r2SCAN on r2SCAN+rVV10 geometries predicts that a freestanding ZrO2 membrane with (001) faces and 6 cation layers, derived from the tetragonal P42/nmc polymorph (hkl in the 3.6 × 3.6 × 5.2 Å cell setting, 1 NH3/26 Å² adsorbed on each face) (remark: not checked against measurements; the film left that phase as it relaxed, and what it became depends on the search; sensitive to the arrangement of H) has a size of the vacuum-level shift from one face to the other of 0.00 eV.
r2SCAN+rVV10 predicts that an unsupported AlN(100) film (NaCl structure, Fm-3m, 8 cation layers) (2×2 slab, coverage of 2 H2O per 32 Å² on each face) (remark: not checked against measurements; it may have no barrier to the lower form; sensitive to the arrangement of H; only metastable) has a size of the vacuum-level shift from one face to the other of 0.00 eV and an ionisation energy change ΔIE from the bare film (bulk band-edge reference, two-face average) of -3.53 eV.
PBEsol on r2SCAN+rVV10 geometries predicts that an antipolar Pbca HfO2 (010) slab in vacuum (6 cation layers) (hkl in the 10.0 × 5.2 × 5.0 Å cell setting, 2 HF/50 Å² adsorbed on each face) (remark: not checked against measurements; sensitive to the arrangement of H) has a size of the vacuum-level shift from one face to the other of 0.01 eV.
LDA on r2SCAN+rVV10 geometries gives a free-standing (10-11) film of 6 cation layers cut from hexagonal (P-3m1) La2O3 (2×1 slab supercell, top and bottom each binding 3 H2O per 55 Å² cell, (hkl) in the 3.9 × 3.9 × 6.1 Å setting) (remark: not checked against measurements; sensitive to the arrangement of H) a size of the vacuum-level shift from one face to the other of 0.00 eV.
HSE06 on r2SCAN+rVV10 geometries predicts that a freestanding Hf0.5Zr0.5O2 membrane with (100) faces and 8 cation layers, derived from the tetragonal P42/nmc polymorph (orientation given in the axes of a 3.6 × 3.6 × 5.2 Å cell, Hf planes alternating with Zr planes, 1 HF per surface, in-plane cell area 37 Å²) (remark: not checked against measurements; it may have no barrier to the lower form; sensitive to the arrangement of H; only metastable) has a size of the vacuum-level shift from one face to the other of 0.00 eV.
PBEsol on r2SCAN+rVV10 geometries gives a free-standing (110) film of 4 cation layers cut from rutile (P42/mnm) SnO2 (2×1 cell, with 2 HF taken up on each face per 43 Å² cell) (remark: not checked against measurements; sensitive to the arrangement of H) a size of the vacuum-level shift from one face to the other of 0.00 eV.
HSE06 on r2SCAN+rVV10 geometries predicts that an unsupported monoclinic θ-Al2O3(001) film (C2/m, 4 cation layers) (pristine surface, indexed using lattice parameters 11.8, 2.9 and 5.6 Å) (remark: not checked against measurements; it may have no barrier to the lower form; only metastable) has a size of the vacuum-level shift from one face to the other of 2.43 eV.
LDA on r2SCAN+rVV10 geometries gives a free-standing rutile (P42/mnm) GeO2(101) slab with 6 cation layers (2×1 slab, coverage of 2 NH3 per 46 Å² on each face) (remark: not checked against measurements; sensitive to the arrangement of H) a size of the vacuum-level shift from one face to the other of 0.00 eV.